Simulation summary

Calculations on Cs3 S8 Tl1 W2 [P3̄m1] with r²SCAN+rVV10 yield a mean net atomic charge of Cs from Bader analysis of 0.85 e, a mean net atomic charge of Tl from Bader analysis of 0.66 e, a mean net atomic charge of W from Bader analysis of 1.84 e and a mean net atomic charge of S from Bader analysis of -0.86 e. Calculations on F4 Hg1 Tl2 [Cmmm] with r2SCAN meta-GGA yield a mean net atomic charge of Tl from Bader analysis of 0.87 e, a mean net atomic charge of Hg from Bader analysis of 1.27 e and a mean net atomic charge of F from Bader analysis of -0.75 e. With r2SCAN meta-GGA, we obtain for P1 Pt3 Sr1 [Cmcm] a mean net atomic charge of Sr from Bader analysis of 1.43 e, a mean net atomic charge of Pt from Bader analysis of -0.53 e and a mean net atomic charge of P from Bader analysis of 0.15 e. With r²SCAN+rVV10, we obtain for Hf1 Li1 Rb1 Se3 [P2₁/m] a mean net atomic charge of Rb from Bader analysis of 0.82 e, a mean net atomic charge of Li from Bader analysis of 0.86 e, a mean net atomic charge of Hf from Bader analysis of 2.12 e and a mean net atomic charge of Se from Bader analysis of -1.27 e. Calculations on H1 Sc1 Sn1 [P6̄m2] with r2SCAN meta-GGA yield a mean net atomic charge of Sc from Bader analysis of 1.56 e, a mean net atomic charge of Sn from Bader analysis of -0.83 e and a mean net atomic charge of H from Bader analysis of -0.73 e. With r2SCAN meta-GGA, we obtain for Ca2 Ga4 Ir1 Pd3 [P4̄m2] a mean net atomic charge of Ca from Bader analysis of 1.45 e, a mean net atomic charge of Ir from Bader analysis of -1.12 e, a mean net atomic charge of Pd from Bader analysis of -0.96 e and a mean net atomic charge of Ga from Bader analysis of 0.27 e. Calculations on ordered Ba₀.₅Ca₀.₅RuSi [P4mm] with r2SCAN meta-GGA yield a mean net atomic charge of Ba from Bader analysis of 1.11 e, a mean net atomic charge of Ca from Bader analysis of 1.30 e, a mean net atomic charge of Ru from Bader analysis of -1.04 e and a mean net atomic charge of Si from Bader analysis of -0.16 e. Calculations on Pd9AlSn2 [P4/mmm] with r2SCAN meta-GGA yield a mean net atomic charge of Pd from Bader analysis of -0.39 e, a mean net atomic charge of Al from Bader analysis of 1.72 e and a mean net atomic charge of Sn from Bader analysis of 0.88 e. Calculations on La1 Rh1 [Pnma] with r2SCAN meta-GGA yield a mean net atomic charge of La from Bader analysis of 1.28 e and a mean net atomic charge of Rh from Bader analysis of -1.28 e. Calculations on Hg2 Mn1 Te3 [P3m1] with r²SCAN+rVV10 yield a mean net atomic charge of Hg from Bader analysis of 0.17 e, a mean net atomic charge of Mn from Bader analysis of 0.97 e and a mean net atomic charge of Te from Bader analysis of -0.44 e. With r2SCAN meta-GGA, we obtain for Fe1 Ir4 Zn2 Zr1 [P4/mmm] a mean net atomic charge of Zr from Bader analysis of 1.81 e, a mean net atomic charge of Fe from Bader analysis of 0.87 e, a mean net atomic charge of Ir from Bader analysis of -0.93 e and a mean net atomic charge of Zn from Bader analysis of 0.51 e. With r²SCAN+rVV10, we obtain for Bi1 Mg1 [C2/m] a mean net atomic charge of Mg from Bader analysis of 1.51 e and a mean net atomic charge of Bi from Bader analysis of -1.51 e. Calculations on Hf2PdGa2 [P4/mbm] with r2SCAN meta-GGA yield a mean net atomic charge of Hf from Bader analysis of 1.44 e, a mean net atomic charge of Pd from Bader analysis of -1.21 e and a mean net atomic charge of Ga from Bader analysis of -0.84 e. Calculations on Be1 Ca1 N3 Nb1 [P2₁/m] with r2SCAN meta-GGA yield a mean net atomic charge of Ca from Bader analysis of 1.52 e, a mean net atomic charge of Be from Bader analysis of 1.70 e, a mean net atomic charge of Nb from Bader analysis of 2.45 e and a mean net atomic charge of N from Bader analysis of -1.89 e. Calculations on Ca1 Y1 [P3m1] with r2SCAN meta-GGA yield a mean net atomic charge of Ca from Bader analysis of 0.59 e and a mean net atomic charge of Y from Bader analysis of -0.58 e. Calculations on Y2Rh12Ge7 [P-6] with r2SCAN meta-GGA yield a mean net atomic charge of Y from Bader analysis of 1.81 e, a mean net atomic charge of Rh from Bader analysis of -0.46 e and a mean net atomic charge of Ge from Bader analysis of 0.27 e. With r²SCAN+rVV10, we obtain for P1 Si3 Te4 Y8 [R3̄m] a mean net atomic charge of Y from Bader analysis of 1.74 e, a mean net atomic charge of Si from Bader analysis of -2.12 e, a mean net atomic charge of P from Bader analysis of -1.97 e and a mean net atomic charge of Te from Bader analysis of -1.39 e. Calculations on Ga4 Ni1 Pd2 Sr1 [R3̄m] with r2SCAN meta-GGA yield a mean net atomic charge of Sr from Bader analysis of 1.37 e, a mean net atomic charge of Ni from Bader analysis of -0.27 e, a mean net atomic charge of Pd from Bader analysis of -0.86 e and a mean net atomic charge of Ga from Bader analysis of 0.15 e. With r2SCAN meta-GGA, we obtain for Ir1 Ti1 V2 [F4̄3m] a mean net atomic charge of Ti from Bader analysis of 1.31 e, a mean net atomic charge of V from Bader analysis of 0.64 e and a mean net atomic charge of Ir from Bader analysis of -2.60 e. Calculations on Ag4 Ca1 Ga2 Zn1 [R3̄m] with r2SCAN meta-GGA yield a mean net atomic charge of Ca from Bader analysis of 1.41 e, a mean net atomic charge of Ag from Bader analysis of -0.44 e, a mean net atomic charge of Zn from Bader analysis of 0.32 e and a mean net atomic charge of Ga from Bader analysis of 0.01 e. Calculations on Bi1 Ca2 [P4/nmm] with r²SCAN+rVV10 yield a mean net atomic charge of Bi from Bader analysis of -2.22 e. With r2SCAN meta-GGA, we obtain for MnFe4Ga [P-1] a mean net atomic charge of Mn from Bader analysis of 0.30 e, a mean net atomic charge of Fe from Bader analysis of -0.02 e and a mean net atomic charge of Ga from Bader analysis of -0.21 e. With r²SCAN+rVV10, we obtain for Cs2SrPaSe4 [P2/m] a mean net atomic charge of Cs from Bader analysis of 0.78 e, a mean net atomic charge of Sr from Bader analysis of 1.50 e, a mean net atomic charge of Pa from Bader analysis of 2.13 e and a mean net atomic charge of Se from Bader analysis of -1.29 e. Calculations on Mn1 O24 P6 Sb3 [P1] with r²SCAN+U yield a mean net atomic charge of Mn from Bader analysis of 2.02 e, a mean net atomic charge of Sb from Bader analysis of 3.30 e, a mean net atomic charge of P from Bader analysis of 3.91 e and a mean net atomic charge of O from Bader analysis of -1.47 e. With r²SCAN+U, we obtain for Cr2 O8 Os1 Tl1 [Cmmm] a mean net atomic charge of Tl from Bader analysis of 1.71 e, a mean net atomic charge of Cr from Bader analysis of 1.96 e, a mean net atomic charge of Os from Bader analysis of 2.67 e and a mean net atomic charge of O from Bader analysis of -1.04 e. With r2SCAN meta-GGA, we obtain for Ba2Rh2Zn3 [C2/m] a mean net atomic charge of Ba from Bader analysis of 1.10 e, a mean net atomic charge of Rh from Bader analysis of -1.01 e and a mean net atomic charge of Zn from Bader analysis of -0.06 e. With r²SCAN+U, we obtain for Ba1 Mo1 O3 [Cm] a mean net atomic charge of Ba from Bader analysis of 1.63 e, a mean net atomic charge of Mo from Bader analysis of 2.22 e and a mean net atomic charge of O from Bader analysis of -1.28 e. Calculations on YVO2(SeO3)2 [Aem2] with r2SCAN meta-GGA yield a mean net atomic charge of Y from Bader analysis of 2.33 e, a mean net atomic charge of V from Bader analysis of 2.33 e, a mean net atomic charge of Se from Bader analysis of 2.15 e and a mean net atomic charge of O from Bader analysis of -1.12 e. Calculations on Gd1 Ge2 Tc4 [Cmmm] with r2SCAN meta-GGA yield a mean net atomic charge of Gd from Bader analysis of 1.62 e, a mean net atomic charge of Tc from Bader analysis of -0.05 e and a mean net atomic charge of Ge from Bader analysis of -0.71 e. Calculations on K1 Mn1 Se3 Zr1 [Cmcm] with r²SCAN+rVV10 yield a mean net atomic charge of K from Bader analysis of 0.82 e, a mean net atomic charge of Mn from Bader analysis of 0.91 e, a mean net atomic charge of Zr from Bader analysis of 1.86 e and a mean net atomic charge of Se from Bader analysis of -1.20 e. With r2SCAN meta-GGA, we obtain for Al1 Mn1 Ni6 [P4/mmm] a mean net atomic charge of Mn from Bader analysis of 0.69 e, a mean net atomic charge of Ni from Bader analysis of -0.45 e and a mean net atomic charge of Al from Bader analysis of 2.04 e. With r²SCAN+rVV10, we obtain for Cl6 Fr2 K1 Lu1 [Fm3̄m] a mean net atomic charge of Fr from Bader analysis of 0.90 e, a mean net atomic charge of K from Bader analysis of 0.84 e, a mean net atomic charge of Lu from Bader analysis of 2.13 e and a mean net atomic charge of Cl from Bader analysis of -0.79 e.